Simulation summary

Task: estimate the vdW-DF2 result for a neutral lanthanum antisite on the zinc site (La(Zn)) (site 3 of 3) in Al3Zn4CuLa2 (P-4m2, tetragonal) (30-atom host supercell).
Answer: density of states within about 0.4 eV of the Fermi level 0.484 states/eV per atom

Q: What does PBEsol give for the neutral carbon vacancy (V(C)) (next to 6 Ti) in Ti3NbHfC5 (I4mm, tetragonal) (50-atom host supercell)?
A: The density of states within about 0.4 eV of the Fermi level is 0.240 states/eV per atom.

Task: estimate the r2SCAN+rVV10 result for the neutral iridium vacancy (V(Ir)) (next to 8 Ir and 5 Si) in CoIr3Si2 (Pmc21, orthorhombic) (24-atom host supercell).
Answer: density of states within about 0.4 eV of the Fermi level 0.529 states/eV per atom, spin polarisation near the Fermi level -13.93 %, net spin moment of the cell 6.094 μB and largest spin moment on one atom 1.620 μB

Task: estimate the PBEsol result for As substituting for P (next to 1 Si) in ZrSiP2 (P1) (1 in 14).
Answer: density of states within about 0.4 eV of the Fermi level 0.082 states/eV per atom

Task: estimate the HSE06 result for In3NSb2 (I-4m2, tetragonal).
Answer: density of states within about 0.4 eV of the Fermi level 0.129 states/eV per atom

Q: What does r2SCAN give for OsHfP (P31m, trigonal)?
A: The density of states within about 0.4 eV of the Fermi level is 0.426 states/eV per atom.

Q: What does HSE06 give for Ag2Au3Sr (P6/mmm, hexagonal)?
A: The density of states within about 0.4 eV of the Fermi level is 0.340 states/eV per atom.

Q: What does OFR2 give for the neutral silicon vacancy (V(Si)) in Mn2CrSi (P4/mmm, tetragonal) (32-atom host supercell)?
A: The density of states within about 0.4 eV of the Fermi level is 0.842 states/eV per atom.

Task: estimate the HSEsol result for ScSe (P-6m2, hexagonal).
Answer: density of states within about 0.4 eV of the Fermi level 0.887 states/eV per atom

Q: What does HSE06 give for a neutral native gold interstitial (Au(i)) in ZnAg7Au3 (P3, trigonal) (33-atom host supercell) (remark: doubtful)?
A: The density of states within about 0.4 eV of the Fermi level is 0.211 states/eV per atom.

Task: estimate the SCAN+rVV10 result for CuRhScSi2 (I-4m2, tetragonal).
Answer: density of states within about 0.4 eV of the Fermi level 0.545 states/eV per atom

Q: What does HSE12s give for the neutral silver vacancy (V(Ag)) in Ga4Zn7Ag (P-3m1, trigonal) (48-atom host supercell)?
A: The density of states within about 0.4 eV of the Fermi level is 0.282 states/eV per atom.

Task: estimate the HSE06 result for a neutral hafnium antisite on the aluminum site (Hf(Al)) (site 1 of 2) in Al3Zr2Hf2 (Cmmm, orthorhombic) (28-atom host supercell).
Answer: density of states within about 0.4 eV of the Fermi level 0.520 states/eV per atom

Q: What does r2SCAN give for substitutional gold on the vanadium site (Au(V)) in V2ZnO4 (I41/amd, tetragonal) (1 in every 8 substituted) (remark: not the ground state)?
A: The density of states within about 0.4 eV of the Fermi level is 0.253 states/eV per atom, the spin polarisation near the Fermi level is 99.56 %, the net spin moment of the cell is 12 μB and the largest spin moment on one atom is 1.604 μB.

Task: estimate the PBEsol result for WHfN2 (P-6, hexagonal).
Answer: density of states within about 0.4 eV of the Fermi level 0.162 states/eV per atom

Q: What does HSE06 give for the neutral silicon vacancy (V(Si)) (site 3 of 3) in Si3CGe2 (Cm, monoclinic) (36-atom host supercell)?
A: The density of states within about 0.4 eV of the Fermi level is 0.133 states/eV per atom.

Q: What does mBEEF give for substitutional yttrium on the chromium site (Y(Cr)) in A15 Cr3Si (1 in every 24 substituted)?
A: The density of states within about 0.4 eV of the Fermi level is 0.652 states/eV per atom.

Q: What does mBEEF give for La3PSe2 (C2/m, monoclinic)?
A: The density of states within about 0.4 eV of the Fermi level is 0.496 states/eV per atom.

Q: What does r2SCAN give for a substitutional cobalt atom (Co(Mn)) (site 1 of 4) in Mn (I-43m, cubic) (1 in every 29 substituted) (remark: doubtful)?
A: The density of states within about 0.4 eV of the Fermi level is 0.817 states/eV per atom, the spin polarisation near the Fermi level is 3.62 %, the net spin moment of the cell is 25.18 μB and the largest spin moment on one atom is 3.884 μB.

Q: What does r2SCAN+SOC give for P substituting for Cu (site 2 of 2) in Cu3AsSe4 (I-42m) (1 in 12)?
A: The density of states within about 0.4 eV of the Fermi level is 0.387 states/eV per atom.

Task: estimate the LDA result for substitutional bromine on the sulfur site (Br(S)) (site 2 of 8) in Sn2VMoS8 (P3m1, trigonal) (1 in every 32 substituted).
Answer: density of states within about 0.4 eV of the Fermi level 0.315 states/eV per atom, net spin moment of the cell 2.4 μB and largest spin moment on one atom 0.609 μB

Task: estimate the LDA result for a neutral Y vacancy (next to 12 Co and 4 Y) in MgY3Co8 (R3m) (36-atom cell).
Answer: density of states within about 0.4 eV of the Fermi level 1.370 states/eV per atom, spin polarisation near the Fermi level -44.76 %, net spin moment of the cell 21.66 μB and largest spin moment on one atom 1.151 μB

Q: What does r2SCAN give for Sn4As3Se (Cmmm, orthorhombic)?
A: The density of states within about 0.4 eV of the Fermi level is 0.417 states/eV per atom.

Task: estimate the r2SCAN result for substitutional tantalum on the zirconium site (Ta(Zr)) (14-fold site) in AlZr3N (Cmcm, orthorhombic) (1 in every 18 substituted).
Answer: density of states within about 0.4 eV of the Fermi level 0.545 states/eV per atom